Calculated properties

[transition-state theory on HSE06-D3(BJ)//r2SCAN+rVV10 with a ωB97M-V cluster correction] Si(111) with a monolayer of H (one on each outermost Si atom), etch step (*Si)3SiH + I(g) → (*Si)3Si• + HI(g) (I• taking H), periodic slab with a lateral area of 1.15 nm² (remark: r2SCAN+rVV10 missed its lab check on barriers; semilocal DFT tends to lower or remove radicals' barriers; the products lie above the transition state; the saddle may be that of another motion): log10 of the rate constant of crossing the barrier in s⁻¹ (from the adsorbed state, 25 °C) = 8.4, log10 of the rate constant of crossing the barrier in s⁻¹ (from the adsorbed state, 250 °C) = 10.9, log10 of the rate constant of crossing the barrier in s⁻¹ (from the adsorbed state, 600 °C) = 12.3
[transition-state theory on r2SCAN+rVV10] adsorbate-free Si(001)-(2×1) with one As atom immediately below the reaction site, reaction SiH4(g) → SiH3* + H* (dissociative adsorption) at the two atoms of one dimer (bare Si and bare Si), 2.36 nm² slab cell (remark: this method missed its lab check on barriers): log10 of the rate constant of crossing the barrier in s⁻¹ (from the adsorbed state, 800 °C) = 10.8, log10 of the rate constant of crossing the barrier in s⁻¹ (from the adsorbed state, 1000 °C) = 11.0
[transition-state theory on RPBE//r2SCAN+rVV10] AlN (10-10) facet with one Al–NH2 bond per top Al and one N–H bond per top N, reaction N-H* + BCl3 → N-BCl2* + HCl (first ligand exchange), periodic cell with a 0.93 nm² cross section (remark: r2SCAN+rVV10 missed its lab check on barriers; a lower path may exist; the products lie above the transition state): log10 of the rate constant of crossing the barrier in s⁻¹ (from the adsorbed state, 100 °C) = 10.6, log10 of the rate constant of crossing the barrier in s⁻¹ (from the adsorbed state, 200 °C) = 11.0, log10 of the rate constant of crossing the barrier in s⁻¹ (from the adsorbed state, 300 °C) = 11.3, log10 of the rate constant of crossing the barrier in s⁻¹ (from the adsorbed state, 400 °C) = 11.4
[transition-state theory on rev-vdW-DF2//r2SCAN+rVV10] Cu(111) with 4.6 Cl per nm² on its terrace, etch step *CuCl + *Cl → CuCl2(g) (the Cu is an adatom, and takes Cl from the terrace), 0.88 nm² cell (remark: not checked against measurements; the products lie above the transition state): log10 of the rate constant of crossing the barrier in s⁻¹ (25 °C) = 10.8, log10 of the rate constant of crossing the barrier in s⁻¹ (250 °C) = 11.6, log10 of the rate constant of crossing the barrier in s⁻¹ (600 °C) = 12.1
[transition-state theory on r2SCAN+rVV10] amorphous SiO2 with 4.1 OH per nm², reaction O-H* + HfCl4 → O-HfCl3* + HCl (first ligand exchange), 1.45 nm² cell (remark: this method missed its lab check on barriers; one patch of a glass that a learned potential made; the products lie above the transition state; the reference surface relaxed to a lower form): log10 of the rate constant of crossing the barrier in s⁻¹ (from the adsorbed state, 100 °C) = 6.1, log10 of the rate constant of crossing the barrier in s⁻¹ (from the adsorbed state, 200 °C) = 7.4, log10 of the rate constant of crossing the barrier in s⁻¹ (from the adsorbed state, 300 °C) = 8.3, log10 of the rate constant of crossing the barrier in s⁻¹ (from the adsorbed state, 400 °C) = 8.9
[transition-state theory on HSE06-D3(BJ)//r2SCAN+rVV10] clean Si(001)-2×1, with its top layer of Ge, reaction Sn (adatom) + Ge (top layer) → Sn (top layer) + Ge (adatom) (an adatom's exchange into the top layer), 2.36 nm² cell (remark: not checked against measurements; a spin crossing wasn't calculated; its electronic state is in doubt): log10 of the rate constant of crossing the barrier in s⁻¹ (400 °C) = 4.4, log10 of the rate constant of crossing the barrier in s⁻¹ (600 °C) = 6.4, log10 of the rate constant of crossing the barrier in s⁻¹ (800 °C) = 7.6, log10 of the rate constant of crossing the barrier in s⁻¹ (1000 °C) = 8.4
[transition-state theory on r2SCAN+rVV10] bare Rh(111), reaction Et* + H* → C2H6 (ligand's removal by adsorbed hydrogen; following C2H6 → Et* + H*), 0.99 nm² cell (remark: not checked against measurements; r2SCAN+rVV10's magnetism here may be an artefact): log10 of the rate constant of crossing the barrier in s⁻¹ (100 °C) = 4.9, log10 of the rate constant of crossing the barrier in s⁻¹ (200 °C) = 6.8, log10 of the rate constant of crossing the barrier in s⁻¹ (300 °C) = 8.1, log10 of the rate constant of crossing the barrier in s⁻¹ (400 °C) = 9.0
[transition-state theory on ωB97M-V//r2SCAN+rVV10] hydroxylated rutile SnO2(110) with 4.7 terminal OH and 4.7 bridging OH per nm², reaction O-InMe2* + H2O → O-InMe(OH)* + CH4 (co-reactant's ligand exchange; following O-H* + InMe3 → O-InMe2* + CH4; the grafted In is bonded to one O and one OH of the surface), 1.29 nm² slab cell (remark: r2SCAN+rVV10 missed its lab check on barriers; a lower path may exist; sensitive to the slab's thickness): log10 of the rate constant of crossing the barrier in s⁻¹ (from the adsorbed state, 300 °C) = 3.7, log10 of the rate constant of crossing the barrier in s⁻¹ (from the adsorbed state, 400 °C) = 5.1
[transition-state theory on r2SCAN+rVV10] hydroxylated α-Al2O3(0001), with 15.3 bridging OH per nm², reaction O-H* + O-SiH3* → (O)2SiH2* + H2 (later ligand exchange; following O-H* + SiH3(NiPr2) → O-SiH3* + HNiPr2; the grafted Si is bonded to one O of the surface), 1.37 nm² cell (remark: this method missed its lab check on barriers): log10 of the rate constant of crossing the barrier in s⁻¹ (100 °C) = -4.7, log10 of the rate constant of crossing the barrier in s⁻¹ (200 °C) = -1.1, log10 of the rate constant of crossing the barrier in s⁻¹ (300 °C) = 1.2, log10 of the rate constant of crossing the barrier in s⁻¹ (400 °C) = 2.8
[transition-state theory on RPBE//r2SCAN+rVV10] Br-covered W(110) (0.9 Br atoms per nm² on the terrace), etch step *W + *Br → WBr(g) (the W is an adatom, and takes Br from the terrace), lateral cell area of 1.13 nm² (remark: not checked against measurements; a higher saddle may lie on the way; the products lie above the transition state): log10 of the rate constant of crossing the barrier in s⁻¹ (25 °C) = 6.2, log10 of the rate constant of crossing the barrier in s⁻¹ (250 °C) = 9.0, log10 of the rate constant of crossing the barrier in s⁻¹ (600 °C) = 10.5
[transition-state theory on rev-vdW-DF2//r2SCAN+rVV10] otherwise clean Si(111)-2×2 with adatoms, reaction Br* + H* → HBr(g) (recombinative desorption) at an adatom and the nearest rest atom (Si-Br and Ge-H), 1.54 nm² cell (remark: r2SCAN+rVV10 missed its lab check on barriers; the products lie above the transition state; the saddle may be that of another motion): log10 of the rate constant of crossing the barrier in s⁻¹ (400 °C) = 1.6, log10 of the rate constant of crossing the barrier in s⁻¹ (600 °C) = 4.3, log10 of the rate constant of crossing the barrier in s⁻¹ (800 °C) = 6.0, log10 of the rate constant of crossing the barrier in s⁻¹ (1000 °C) = 7.2
[transition-state theory on r2SCAN+rVV10] β-Si3N4(0001) terminated with 6.0 NH2 and 6.0 NH groups per nm², reaction Hf-N-H* + BCl3 → Hf-N-BCl2* + HCl (next cycle's ligand exchange; following N-H* + HfCl4 → N-HfCl3* + HCl and then N-HfCl3* + NH3 → N-HfCl2(NH2)* + HCl and then N-HfCl2(NH2)* + NH3 → N-HfCl(NH2)2* + HCl and then N-HfCl(NH2)2* + NH3 → N-Hf(NH2)3* + HCl; the grafted Hf is bonded to one N and two NH2 of the surface), 1.50 nm² slab cell (remark: this method missed its lab check on barriers; the products lie above the transition state): log10 of the rate constant of crossing the barrier in s⁻¹ (from an intermediate, 100 °C) = 4.3, log10 of the rate constant of crossing the barrier in s⁻¹ (from an intermediate, 200 °C) = 6.4, log10 of the rate constant of crossing the barrier in s⁻¹ (from an intermediate, 300 °C) = 7.7, log10 of the rate constant of crossing the barrier in s⁻¹ (from an intermediate, 400 °C) = 8.7
[transition-state theory on HSE06-D3(BJ)//r2SCAN+rVV10] hydrogen-passivated (2×1) reconstruction of the germanium (001) surface, outside the reaction site, reaction SnH3* → SnH* + H2(g) (elimination from an adsorbed fragment; the group's H leaves with one of its own H atoms) at the two atoms of one dimer (Ge-SnH3 and Ge-H), 2.56 nm² slab cell (remark: not checked against measurements; a higher saddle may lie on the way; a lower path may exist; the surface rearranged as it relaxed): log10 of the rate constant of crossing the barrier in s⁻¹ (300 °C) = 0.7, log10 of the rate constant of crossing the barrier in s⁻¹ (400 °C) = 2.5, log10 of the rate constant of crossing the barrier in s⁻¹ (500 °C) = 3.8
[transition-state theory on RPBE//r2SCAN+rVV10] otherwise clean Si(001)-2×1 with one P atom in the nearest like top site not bonded to the site, reaction H* + H* → H2(g) (recombinative desorption) at neighbouring atoms of two dimers in one row (Si-H and Si-H), 2.36 nm² slab cell (remark: r2SCAN+rVV10 missed its lab check on barriers; a bare dimer is flat rather than buckled in some state): log10 of the rate constant of crossing the barrier in s⁻¹ (400 °C) = -1.3, log10 of the rate constant of crossing the barrier in s⁻¹ (600 °C) = 2.2, log10 of the rate constant of crossing the barrier in s⁻¹ (800 °C) = 4.4, log10 of the rate constant of crossing the barrier in s⁻¹ (1000 °C) = 6.0
[transition-state theory on ωB97M-V//r2SCAN+rVV10] hydroxylated monoclinic ZrO2(-111), with 4.5 bridging OH per nm², reaction O-H* + SiH2(NEt2)2 → O-SiH2(NEt2)* + HNEt2 (first ligand exchange), 1.33 nm² cell (remark: r2SCAN+rVV10 missed its lab check on barriers; a higher saddle may lie on the way; the products lie above the transition state): log10 of the rate constant of crossing the barrier in s⁻¹ (from the adsorbed state, 100 °C) = 6.8, log10 of the rate constant of crossing the barrier in s⁻¹ (from the adsorbed state, 200 °C) = 8.0, log10 of the rate constant of crossing the barrier in s⁻¹ (from the adsorbed state, 300 °C) = 8.9, log10 of the rate constant of crossing the barrier in s⁻¹ (from the adsorbed state, 400 °C) = 9.5
[transition-state theory on RPBE//r2SCAN+rVV10] H-passivated Ge(001) (2×1) in which the first atom's dimer partner is one C atom, reaction H* + H* → H2(g) (recombinative desorption) at neighbouring atoms of two dimers in one row (Ge-H and Ge-H), 2.56 nm² slab cell (remark: r2SCAN+rVV10 missed its lab check on barriers): log10 of the rate constant of crossing the barrier in s⁻¹ (300 °C) = 1.2, log10 of the rate constant of crossing the barrier in s⁻¹ (400 °C) = 3.0, log10 of the rate constant of crossing the barrier in s⁻¹ (500 °C) = 4.3
[transition-state theory on r2SCAN+rVV10] chlorine-passivated (2×1) reconstruction of the germanium (001) surface, outside the reaction site, reaction H* + H* → H2(g) (recombinative desorption) at the two atoms of one dimer (Ge-H and Sn-H), 2.56 nm² slab cell (remark: this method missed its lab check on barriers; the surface rearranged as it relaxed): log10 of the rate constant of crossing the barrier in s⁻¹ (300 °C) = -1.3, log10 of the rate constant of crossing the barrier in s⁻¹ (400 °C) = 1.0, log10 of the rate constant of crossing the barrier in s⁻¹ (500 °C) = 2.6
[transition-state theory on RPBE//r2SCAN+rVV10] bare Si(001)-(2×1) surface, biaxial strain +3.0%, reaction Ga (second layer) + Si (top layer) → Ga (top layer) + Si (second layer) (direct exchange between the top two layers; the two bonded atoms swap places directly, with no adatom or vacancy to help), 2.51 nm² slab cell (remark: not checked against measurements; a bare dimer is flat rather than buckled in some state; a structure isn't fully relaxed; its electronic state is in doubt; on this stretched face a flat dimer may be lower; other bonds change too): log10 of the rate constant of crossing the barrier in s⁻¹ (400 °C) = 3.7, log10 of the rate constant of crossing the barrier in s⁻¹ (600 °C) = 5.9, log10 of the rate constant of crossing the barrier in s⁻¹ (800 °C) = 7.4, log10 of the rate constant of crossing the barrier in s⁻¹ (1000 °C) = 8.3
[transition-state theory on rev-vdW-DF2//r2SCAN+rVV10] Ru(0001) with O adatoms occupying one in four hcp hollows in a (2×2) array, reaction TiCl4 → TiCl3* + Cl* (dissociative adsorption), 1.01 nm² slab cell (remark: r2SCAN+rVV10 missed its lab check on barriers; the saddle may be that of another motion): log10 of the rate constant of crossing the barrier in s⁻¹ (from the adsorbed state, 100 °C) = 8.6, log10 of the rate constant of crossing the barrier in s⁻¹ (from the adsorbed state, 200 °C) = 9.4, log10 of the rate constant of crossing the barrier in s⁻¹ (from the adsorbed state, 300 °C) = 10.0, log10 of the rate constant of crossing the barrier in s⁻¹ (from the adsorbed state, 400 °C) = 10.3
[transition-state theory on rev-vdW-DF2//r2SCAN+rVV10] H-terminated Si(001)-(2×1) under +3.0% biaxial strain, reaction Sn (second layer) + Si (top layer) → Sn (top layer) + Si (second layer) (direct exchange between the top two layers; the two bonded atoms swap places directly, with no adatom or vacancy to help), 2.51 nm² slab cell (remark: not checked against measurements): log10 of the rate constant of crossing the barrier in s⁻¹ (400 °C) = -6.5, log10 of the rate constant of crossing the barrier in s⁻¹ (600 °C) = -1.8, log10 of the rate constant of crossing the barrier in s⁻¹ (800 °C) = 1.2, log10 of the rate constant of crossing the barrier in s⁻¹ (1000 °C) = 3.3
[transition-state theory on HSE06-D3(BJ)//r2SCAN+rVV10] otherwise clean Ge0.875Sn0.125(001)(2×1) of an unrelaxed epilayer lattice-locked to germanium, −1.9% biaxial strain, reaction Cl* + H* → HCl(g) (recombinative desorption) at the two atoms of one dimer (Ge-Cl and Ge-H), 2.56 nm² slab cell (remark: r2SCAN+rVV10 missed its lab check on barriers; one random arrangement of the alloy; the products lie above the transition state): log10 of the rate constant of crossing the barrier in s⁻¹ (300 °C) = -0.6, log10 of the rate constant of crossing the barrier in s⁻¹ (400 °C) = 1.4, log10 of the rate constant of crossing the barrier in s⁻¹ (500 °C) = 2.9
[transition-state theory on HSE06-D3(BJ)//r2SCAN+rVV10] m-HfO2(-111) surface with mixed hydroxylation, 2.3 bridging and 2.3 terminal OH per nm², reaction O-Hf(C5H5)(NMe2)2* + O3 → O-Hf(C5H5)(NMe2)(NMeCH2-OOOH)* (oxidant's insertion; following O-H* + HfCp(NMe2)3 → O-Hf(C5H5)(NMe2)2* + HNMe2; the grafted Hf is bonded to two O of the surface), 1.31 nm² slab cell (remark: not checked against measurements; a barrierless path may exist; a higher saddle may lie on the way; an electron probably moves on adsorption; one determinant describes ozone poorly; the surface has already gained unpaired spins): log10 of the rate constant of crossing the barrier in s⁻¹ (from the adsorbed state, 100 °C) = -1.9, log10 of the rate constant of crossing the barrier in s⁻¹ (from the adsorbed state, 200 °C) = 1.3, log10 of the rate constant of crossing the barrier in s⁻¹ (from the adsorbed state, 300 °C) = 3.4, log10 of the rate constant of crossing the barrier in s⁻¹ (from the adsorbed state, 400 °C) = 4.9
[transition-state theory on rev-vdW-DF2//r2SCAN+rVV10] fluorinated β-Ga2O3(010), with 11.6 F per nm², ligand transfer F* + Hhfac → hfac* + HF, which hands hfac to a top Ga atom (originally bonded to 3 F and 2 O), 1.37 nm² cell (remark: r2SCAN+rVV10 missed its lab check on barriers; a lower path may exist; the products lie above the transition state; the surface is metastable, as it has a lower form): log10 of the rate constant of crossing the barrier in s⁻¹ (from the adsorbed state, 150 °C) = 4.5, log10 of the rate constant of crossing the barrier in s⁻¹ (from the adsorbed state, 250 °C) = 6.0, log10 of the rate constant of crossing the barrier in s⁻¹ (from the adsorbed state, 350 °C) = 7.0
[transition-state theory on rev-vdW-DF2//r2SCAN+rVV10] otherwise hydrogen-covered GaN(0001) surface, reaction C2H5* + H* → C2H6(g) (recombinative desorption) at two neighbouring top atoms (Ga-C2H5 and Ga-H), fractional H surface coverage 0.75, slab supercell with 1.05 nm² surface area per side (remark: r2SCAN+rVV10 missed its lab check on barriers): log10 of the rate constant of crossing the barrier in s⁻¹ (700 °C) = 2.2, log10 of the rate constant of crossing the barrier in s⁻¹ (900 °C) = 4.1, log10 of the rate constant of crossing the barrier in s⁻¹ (1100 °C) = 5.5
[transition-state theory on r2SCAN+rVV10] clean (110) surface of Mo, reaction OMe* → O* + CH3* (ligand's decomposition on a metal; following MeOH → OMe* + H), 1.12 nm² slab cell (remark: a structure isn't fully relaxed): log10 of the rate constant of crossing the barrier in s⁻¹ (100 °C) = -2.6, log10 of the rate constant of crossing the barrier in s⁻¹ (200 °C) = 0.8, log10 of the rate constant of crossing the barrier in s⁻¹ (300 °C) = 3.0, log10 of the rate constant of crossing the barrier in s⁻¹ (400 °C) = 4.6
[transition-state theory on r2SCAN+rVV10] stepped 4H-SiC(0001) surface with bilayer steps, H-terminated except at the reaction site, reaction SiH3* → SiH2* + H* (decomposition of an adsorbed fragment; the group's H moves to a surface C atom that is two bonds from its site) at two neighbouring atoms of a step's edge (C-SiH3 and bare C), 2.62 nm² slab cell (remark: this method missed its lab check on barriers): log10 of the rate constant of crossing the barrier in s⁻¹ (1100 °C) = 10.6, log10 of the rate constant of crossing the barrier in s⁻¹ (1350 °C) = 11.0, log10 of the rate constant of crossing the barrier in s⁻¹ (1600 °C) = 11.3